First-principles data

We ran HSE06 on a complex of a substitutional Sc impurity at the Hf site and a substitutional F impurity at the O site in m-HfO₂ (charge -1, spin 1/2, on the O site with 3 Hf at a mean 2.08 Å, about C1 symmetry, nucleus: Hf with 7 O at 2.04 to 2.26 Å, 5.67 Å from the atom with the most spin) and found that its net unpaired spin inside the atomic Voronoi polyhedron is 0.011 electrons, its atomic s spin population ρ_s (PAW sphere) is 0.001 electrons and its integrated d spin density inside the atomic PAW sphere is 0.010 electrons.